a free-standing (001) film of 6 cation layers cut from monoclinic (P21/c) HfO2, 2×1 cell, bare, doped with 1 Al for Hf and 1 F for O per 53 Å² cell, dopants in the outermost cation layer; one-shot HSE06 on r2SCAN+rVV10 orbitals and geometries (remark: not checked against measurements; includes a lasting rearrangement of the host); solution energy per aluminum atom, corundum and HF in, monoclinic HfO$_2$ and H$_2$O out -1.739 eV per Al
free-standing (001) slab of antipolar orthorhombic (Pbca) ZrO$_2$ with 6 cation layers, both faces clean, 1 O vacancy and 2 substitutional Al (Zr site, mid-film) per 53 Å² cell, (hkl) in the 10.1 × 5.3 × 5.1 Å setting; PBEsol on r2SCAN+rVV10 geometries (remark: not checked against measurements; the doped film is only metastable; includes a rearrangement of a face); solution energy relative to corundum and monoclinic ZrO$_2$ 1.229 eV per Al; unsigned change in vacuum-level step relative to the undoped film 0.32 eV
a free-standing (101) film of 6 cation layers cut from anatase (I41/amd) TiO2, 2×1 cell, bare, doped with 1 Al for Ti and 1 interstitial H per 39 Å² cell, dopants in the second cation layer; LDA on r2SCAN+rVV10 geometries (remark: not checked against measurements); solution energy (taking up corundum and H2O and giving off rutile TiO2) -0.075 eV per Al; E$_{vac}$ offset change vs. undoped film (dopant-side face − far face) -0.10 eV